{"formula": "an N dangling bond (backed by three Ga) near the interface of SiO2 on the polar faces of Al0.25Ga0.75N", "case": "1.0 Å into the Al0.25Ga0.75N from interface 2, the N face, (000-1), of Al0.25Ga0.75N against SiO2, total charge 0, reaction: N-H + H′2 → N-H′ + HH′", "xc": "HISS + transition-state theory with a kT/h prefactor", "remark": "one path at one site in one model; not checked against measurements", "log10 of the zero-point-corrected forward rate per second (at 125 °C)": -33.8, "log10 of the zero-point-corrected forward rate per second (at 400 °C)": -14.5, "log10 of the zero-point-corrected reverse rate per second (at 125 °C)": -33.8, "log10 of the zero-point-corrected reverse rate per second (at 400 °C)": -14.5}
{"formula": "ordered Hf0.5Zr0.5O2", "sg": "Pc, no. 7", "case": "complex formed by a La atom occupying a Zr lattice site and a Si atom occupying a Hf lattice site, polar orthorhombic phase, Hf and Zr in alternate (001) planes, charge 0, spin 1/2, about C1 symmetry, nucleus: O with 1 Si at 1.70 Å, 2 Zr at 2.27 to 2.41 Å and 1 Hf at 2.71 Å, 2.59 Å from the atom with the most spin", "xc": "HSE06", "remark": "a lower, rearranged state exists", "isotropic ¹⁷O hyperfine coupling a [MHz]": -3.98, "axial ¹⁷O hyperfine coupling b (A∥ = a + 2b) [MHz]": -3.61, "quadrupole coupling eQVzz/h of ¹⁷O [MHz]": -4.09, "field-gradient asymmetry η": 0.20, "net spin on the atom (in its Voronoi cell) [electrons]": 0.018, "net s spin on the atom (in its PAW sphere) [electrons]": 0.001}
{"formula": "Ge(100)-(2×1), SH + H on every dimer, non-alternating (all SH on the same side of the dimer row)", "case": "reaction S-H* + InMe3 → S-InMe2* + CH4 (first ligand exchange), cell cross-section 1.28 nm² parallel to the surface", "xc": "rev-vdW-DF2//r2SCAN+rVV10", "remark": "r2SCAN+rVV10 missed its lab check on barriers", "activation barrier (from the adsorbed state) [eV]": 0.59, "transition-state energy (relative to the separated reactants) [eV]": -0.03, "reverse barrier (from the adsorbed products) [eV]": 2.13, "overall barrier (largest rise from any state to a later one, desorption included) [eV]": 0.59}
{"formula": "α-cristobalite SiO2(101) terminated by 4.9 non-geminal single silanol groups per nm²", "case": "reaction O-Mn(C5H5)* + H2O + H2O → O-Mn(OH)* + CpH + H2O (co-reactant's ligand exchange; following O-H* + MnCp2 → O-Mn(C5H5)* + CpH; the grafted Mn is bonded to one O and one OH of the surface), cell cross-section 1.63 nm² parallel to the surface", "xc": "transition-state theory on rev-vdW-DF2//r2SCAN+rVV10", "remark": "r2SCAN+rVV10 missed its lab check on barriers; a higher saddle may lie on the way; a second program differs on some of this step's energies; the products lie above the transition state; the reference surface isn't in its lowest form; the reference surface relaxed to a lower form", "log10 of the rate constant of crossing the barrier in s⁻¹ (from the adsorbed state, 100 °C)": -0.5, "log10 of the rate constant of crossing the barrier in s⁻¹ (from the adsorbed state, 200 °C)": 2.3, "log10 of the rate constant of crossing the barrier in s⁻¹ (from the adsorbed state, 300 °C)": 4.0, "log10 of the rate constant of crossing the barrier in s⁻¹ (from the adsorbed state, 400 °C)": 5.3}
{"formula": "RuO4/β-Ga2O3(010) (clean surface)", "case": "adsorbed without dissociation, 0.73/nm²", "xc": "HSE06-D3//r2SCAN+rVV10", "remark": "not checked against measurements; its spin isn't that in which it was relaxed; the program warned about an electronic state; the gap nearly closes, so it's sensitive to the cell and method; the surface is metastable, as it has a lower form", "adsorption energy (negative if bound) [eV]": -1.45}
{"formula": "the reaction Al(C2H5)3* → Al(C2H5)2* + C2H5* on Al-terminated Al3Ti(110) precovered with 10.0 Cl per nm²", "case": "1.4 nm² cell", "xc": "harmonic transition-state theory on optB88-vdW//rev-vdW-DF2", "remark": "the same calculation in rev-vdW-DF2 missed its lab check on clean surfaces' barriers; the surface itself rearranges; the layer has a lower arrangement that the search missed; may include a further rebuilding of the surface; no saddle was found on the path; may be too fast, as any rise to the separated fragments isn't counted", "log10 of the forward rate constant in s⁻¹ (200 °C)": 7.9, "log10 of the forward rate constant in s⁻¹ (300 °C)": 9.2, "log10 of the forward rate constant in s⁻¹ (400 °C)": 10.1}
{"formula": "ZnGaInO4", "sg": "P2/m, no. 10", "case": "complex formed by a W atom occupying an In lattice site and a Ga vacancy defect, Ga and Zn ordered in rows, charge -1, spin 1/2, on the In site with 6 O at a mean 2.19 Å, about C1 symmetry, nucleus: Ga with 5 O at 1.79 to 2.14 Å, 3.62 Å from the atom with the most spin", "xc": "HSE06", "remark": "sensitive to the k-mesh; the isotropic part lacks core polarization", "principal ⁶⁹Ga hyperfine value (smallest in size) [MHz]": 22.4, "principal ⁶⁹Ga hyperfine value (middle in size) [MHz]": 22.6, "principal ⁶⁹Ga hyperfine value (largest in size) [MHz]": 27.3}
{"formula": "aqueous etch step in which HF2⁻ breaks the Si-O bond of the Ga-silicate cluster SiF3-OGa(OH)2(H2O)", "case": "explicit solvation by 3 further H2O, 1 mol dm⁻³ etchant, by an associative mechanism", "xc": "LC-ωPBE-D3(BJ)/SMD//B3LYP-D4", "remark": "this method missed its lab check; the change with temperature is unreliable; the metal has fewer neighbors than in many solids, so may react far more easily than its film; the metal may hold too few waters; forms with a further bridge, which can be much lower, were left out", "log10 of the Eyring rate per bond in s⁻¹ (80 °C, 1 mol/L of etchant)": 5.6}
{"formula": "reaction AlH3(N(CH3)3)* → AlH2(N(CH3)3)* + H* on Al-terminated Al3Ta(110) precovered with 3.6 N(CH3)2 per nm²", "case": "1.4 nm² of surface per periodic cell", "xc": "harmonic transition-state theory on r2SCAN+rVV10//rev-vdW-DF2", "remark": "the same calculation in rev-vdW-DF2 missed its lab check on clean surfaces' barriers; an adsorbed state may be short-lived; the layer rearranges into a higher form than its reference, and a lower one may exist; only an estimate, as no saddle converged; may be too fast, as any rise to the separated fragments isn't counted", "log10 of the forward rate constant in s⁻¹ (200 °C)": 12.7, "log10 of the forward rate constant in s⁻¹ (300 °C)": 12.2, "log10 of the forward rate constant in s⁻¹ (400 °C)": 11.8}
{"formula": "short-circuit capacitor model of (001) Hf0.5Zr0.5O2 in the monoclinic P21/c structure, contacted on both sides by IrO2(100) with O termination", "case": "8 cation planes thick, ordered alloy, clamped to the polar phase's lattice, twofold axis a along the polar phase's long axis, rutile IrO2 strained to fit the film, abrupt single-domain model, at the wider of its two interfaces", "xc": "r2SCAN+rVV10", "remark": "not checked against measurements; the film reconstructed here", "areal density of contacts from the film's Zr to the electrode's O [per nm²]": 5.0, "shortest length of contacts from the film's Zr to the electrode's O [Å]": 2.12, "mean length of contacts from the film's Zr to the electrode's O [Å]": 2.41, "areal density of contacts from the film's Hf to the electrode's Ir [per nm²]": 7.6, "shortest length of contacts from the film's Hf to the electrode's Ir [Å]": 2.76, "mean length of contacts from the film's Hf to the electrode's Ir [Å]": 3.34}
{"formula": "GaAlAs2 (P-4m2) with Si on 6.25% of the As sites (1.4×10²¹ cm⁻³)", "case": "ordered alloy, periodic array of neutral dopants, at the undoped r2SCAN lattice, no spin-orbit coupling", "xc": "r²SCAN", "remark": "not checked against measurements", "number of free holes per dopant": 1}
{"formula": "freestanding anatase (I41/amd) TiO2 (101) slab with 6 cation layers", "case": "unpassivated slab, 2×1 in-plane supercell, 1 La in place of Ti and 1 H interstitial per 39 Å², dopants mid-slab", "xc": "one-shot HSE06 on r2SCAN+rVV10 orbitals and geometries", "remark": "not checked against measurements; one-shot gaps come out too wide in this compound; the k-mesh can miss a band edge", "electron affinity (face with the higher vacuum level) [eV]": 4.09, "electron affinity (face with the lower vacuum level) [eV]": 3.97, "calculated band gap (counting any surface states) [eV]": 4.24}
{"formula": "[Hf(OH)6]²⁻(aq) + C2H6O2(aq) ⇌ [Hf(C2H5O2)(OH)5]²⁻(aq) + H2O", "case": "ligand, in any protonation state: ethylene glycol", "xc": "ωB97M-V/SMD//B3LYP-D4 with 12 explicit outer waters plus a DLPNO-CCSD(T) correction found without them", "remark": "not checked against measurements, and ωB97M-V/SMD's mean absolute error on binding constants is 2.5 log units; a structure keeps a stray imaginary mode", "log10 of the equilibrium constant at 25 °C": 1.2}
{"formula": "In-Zn-O in the amorphous phase (In:Zn at. ratio 2:1)", "case": "O atom (bonded to 2 In and 2 Zn; 2.60 Å from the defect) at interstitial H (charge -1; as a hydroxyl; nearest metals Zn at 2.5 Å, Zn at 2.7 Å, In at 2.7 Å, In at 3.0 Å and In at 3.0 Å)", "xc": "LAK on r2SCAN geometries", "remark": "such values missed their lab check; a learned potential made the glass; the structure isn't a minimum in HSE06; it may ionize in a larger cell; metals trap two of the electrons, and in HSE06 such forms are almost never as stable as charge +1; includes a lasting rearrangement of the glass", "quadrupole coupling C_Q of ¹⁷O [MHz]": -1.60}
{"formula": "HCOOH* → HCO* + OH* on CH2CHCH2-precovered Ir(111) (2.9 CH2CHCH2/nm²)", "case": "1.03 nm² of surface per periodic cell", "xc": "r2SCAN+rVV10//rev-vdW-DF2", "remark": "not checked against measurements", "reaction energy (each species adsorbed separately) [eV]": -0.19}
{"formula": "2H-WS2", "sg": "P63/mmc", "case": "N on S's site, net spin 1 μB at charge 0 and 0 μB at charge -1", "xc": "HISS", "remark": "from an extrapolated curve; such barriers missed their lab check, and real ones can be far lower", "classical capture barrier from the configuration-coordinate curves (hole capture at charge -1) [eV]": 0.29}